DFT results

DFT-r2SCAN predicts that NiCo2FeSe4 (nickel cobalt iron selenide) (space group #121) (remark: the magnetic order is undecided) has a magnetic moment of 0.25 Bohr magnetons per atom.